Computed values

ZrSiO (P4/nmm, tetragonal) was studied in revPBE, where its density of states within about 0.2 eV of the Fermi energy equals 0.202 states/eV per atom. Within HSE06, ordered In0.75Ga0.25Se0.75S0.25 (P3m1, trigonal) (+0.5% equibiaxial strain in (0001)) is found to have a calculated E_gap of 1.14 eV. Sc2YN3 (P-3m1, trigonal) was studied in WC (remark: doubtful: it includes the strain energy of another functional's geometry), where its E_rel (reference: C2/m ordering, 50% unlike pairs) equals -12.53 meV/atom. MoWCSi (P3m1, trigonal) was studied in GGA-PBE, where its density of states within about 0.2 eV of the Fermi energy equals 0.344 states/eV per atom and its avg. Fermi velocity vF equals 4.440 10⁵ m/s.